LDA on r2SCAN+rVV10 geometries predicts that the short-circuited W/o-Hf₀.₅Zr₀.₅O₂/W heterostructure (polar Pca2_1 phase, all layers (001)-oriented) (tFE = 8 cation layers, cation-ordered, W (bcc) strained to the FE, abrupt interfaces, single domain, P referenced to Fm-3m fluorite) (remark: not checked against measurements; the electrode is strained by up to 5.2%) has an out-of-plane electric field in the film (negative when opposite to the polarization) of 1.1 MV/cm. RPBE//r2SCAN+rVV10 predicts that the removal of one surface atom as SiCl4(g) on rearranged, initially bare β-Si₃N₄(0001) with 4.0 N/nm² each replaced by 3 Cl (1.50 nm² surface cell) (remark: not checked against measurements; a rebuilt layer, which a real surface needn't reach; an upper bound) has a removal energy at the easiest site found, with any ligands taken from the surface of 0.97 eV. r²SCAN gives oxygen vacancy near the a-Al₂O₃/a-InGaZn₄O₇ interface (0.7 Å into the amorphous Al2O3 from interface 1, total charge +2, reaction: H in the O vacancy + H on a nearby anion → the vacancy + H2) (remark: one path at one site in one model; not checked against measurements) a barrier height for the reverse reaction of 0.64 eV. rev-vdW-DF2 gives CHC adsorbed on the N/Ti-terminated TiN(100) surface a smallest bond length between C of the adsorbate and Ti of the surface of 2.12 Å, a C–C bond length in the adsorbate of 1.23 Å and a d_C–H of the adsorbed species of 1.07 Å. r2SCAN + T-matrix and Boltzmann transport predicts that the Te_C defect in 3C-SiC (q = +1, 1 unpaired spin, without phonon-carrier scattering) (remark: this method missed its lab check on dopants that give free carriers; the defect's scattering is probably a little low; leaves out scattering by the defect's spin or reorientation; may not be converged in the phonon mesh; rough, as it's largely extrapolated to long waves) has a 300 K lattice thermal conductivity at a defect density of 1E21 cm-3 of 56.6 W/(m K). rev-vdW-DF2 gives surface-bound N₂ on silicon-terminated tetragonal MoSi₂(112) (remark: this method missed its lab check on binding energies) a Gibbs adsorption energy within the harmonic approximation at 200 °C and 10 Pa of 0.75 eV, a Gibbs adsorption energy within the harmonic approximation at 300 °C and 10 Pa of 0.92 eV and a Gibbs adsorption energy within the harmonic approximation at 400 °C and 10 Pa of 1.08 eV. transition-state theory on rev-vdW-DF2//r2SCAN+rVV10 predicts that the reaction C2H3O2* + H2 → AcOH + H* at a full inhibitor layer of acetic acid (bound by AcOH + OH* → C2H3O2* + H2O; 4.1 per nm²) on a-TiO₂ slab with 4.1 surface OH per nm² (1.46 nm² surface unit cell, gas-phase pressure of 10 Pa) (remark: r2SCAN+rVV10 missed its lab check on layers' densities and losses; a higher saddle may lie on the way; one patch of a glass that a learned potential made) has an activation energy for reaction out of the adsorbed state from the Arrhenius equation at 250 °C of 1.62 eV, a log10(k/s⁻¹) from the adsorbed state at 250 °C of -4.2, a log10 of the backward rate constant (s⁻¹) at 250 °C of 10.5 and a base-10 logarithm of the reactive sticking coefficient, 250 °C of -18.9. r2SCAN ΔSCF on r2SCAN+rVV10 geometries gives a surface Cu atom (bonded to 9 Cu, and to S of the adsorbate; level with the adsorbate-free surface's top heavy atom; one of 2 alike) beside reacted SOCl2 (split into OS (on Cu) and 2 × Cl (on Cu)) on clean (111) surface of copper (adsorbed at an areal density of 1.14/nm²) (remark: other products may be lower) a binding energy of the Cu 2p3/2 photoemission line (zero at the Fermi level, calibrated using one measured line) of 932.85 eV, a Cu 2p3/2 binding energy shift relative to the substrate peak of 0.04 eV, a Cu 2p3/2 initial-state shift vs. the substrate line of 0.11 eV and a core-hole screening contribution to the Cu 2p3/2 BE shift relative to the substrate signal of -0.07 eV.